{"formula": "ordered Ba0.75Sr0.25Mg2", "sg": "P3m1, No. 156", "case": "neutral strontium antisite on the barium site (Sr_{Ba}) (next to 3 Ba, 12 Mg and 1 Sr), 36-atom cell", "xc": "HSE06 hybrid DFT", "electronic density of states near the Fermi level (within about 0.4 eV) [states/eV per atom]": 0.667}
{"formula": "Ir2Y5", "sg": "P-1, No. 2", "case": "palladium incorporated on the iridium sublattice (Pd_{Ir}), 1 in 8", "xc": "r²SCAN+SOC", "remark": "doubtful: it includes the strain energy of another functional's geometry", "substitution energy [eV]": 0.5}
{"formula": "Al5AsP3Sb", "sg": "R3m, No. 160", "xc": "MACE-MPA-0 (machine-learned potential)", "lowest Γ-point phonon frequency excluding acoustic modes (imaginary reported as negative) [cm^-1]": 50.80}
{"formula": "AgBa4Ge(001) surface", "sg": "C2/c, No. 15", "case": "6.2 Å film", "xc": "rev-vdW-DF2", "remark": "doubtful: it includes the strain energy of another functional's geometry", "surface energy [J/m^2]": 0.3}
{"formula": "O4VW(100) surface", "sg": "Pmn21, No. 31", "case": "5.6 Å film", "xc": "GGA-PBEsol", "surface energy [J/m^2]": 1.5}
{"formula": "TiNbWAl", "sg": "F-43m", "xc": "HSE06 hybrid DFT", "computed VBM–CBM gap [eV]": 0.2}
{"formula": "PSe3Sn4(100) surface", "sg": "I4/mmm, No. 139", "case": "14.5 Å film", "xc": "PET-MAD-S 1.6 (machine-learned potential)", "surface energy [J/m^2]": 0.3}
{"formula": "Fe5Ni7", "sg": "C2/m", "xc": "r2SCAN meta-GGA", "remark": "without LO-TO splitting", "top zone-centre optical mode [cm^-1]": 314}
{"formula": "Cs2I4Te", "sg": "I4/mmm, No. 139", "case": "antimony incorporated on the tellurium sublattice (Sb_{Te}), 1 in 4", "xc": "optB88-vdW", "total magnetic moment per cell [Bohr magnetons]": 1, "largest single-site spin moment (m_max) [Bohr magnetons]": 0.789}
{"formula": "Ba2SrCaSe4", "sg": "P2/m", "xc": "HSE06 hybrid DFT", "a-axis lattice constant [Å]": 7.801, "lattice parameter b [Å]": 4.505, "unit-cell parameter c [Å]": 7.819, "density [g/cm3]": 4.603, "mean nearest-neighbor separation [Å]": 3.135, "cell angle beta (conventional cell) [deg]": 109.4}
{"formula": "Pb6S5Te", "sg": "C2/m", "case": "neutral S vacancy (site 2 of 3), 36-atom cell", "xc": "r²SCAN+rVV10+SOC", "computed E_LUMO − E_HOMO [eV]": 0.175}
{"formula": "InAl4P3Sb2", "sg": "R3m", "case": "(11-20) surface, 6.2 Å film", "xc": "r²SCAN+SOC", "remark": "doubtful: it includes the strain energy of another functional's geometry", "surface energy [J/m^2]": 0.7}
{"formula": "Mo2TaTi(110) surface", "sg": "P4mm, No. 99", "case": "4.4 Å film", "xc": "mBEEF", "electronic density of states near the Fermi level (within about 0.2 eV) [states/eV per atom]": 1.535}
{"formula": "Cu8Rh(110) surface", "sg": "I4/mmm, No. 139", "case": "10.7 Å film", "xc": "GGA-PBEsol", "computed VBM–CBM gap [eV]": 0.0}
{"formula": "ordered Cs0.75Rb0.25Br", "sg": "Cmmm, No. 65", "case": "tellurium incorporated on the bromine sublattice (Te_{Br}) (next to 5 Cs and 1 Rb), 1 in 16", "xc": "r²SCAN+rVV10", "total magnetic moment per cell [Bohr magnetons]": 1, "largest single-site spin moment (m_max) [Bohr magnetons]": 0.790}
{"formula": "AgZr4(001) surface", "sg": "I4/mmm, No. 139", "case": "10.6 Å film", "xc": "r2SCAN meta-GGA", "E_vac − EF [eV]": 4.0}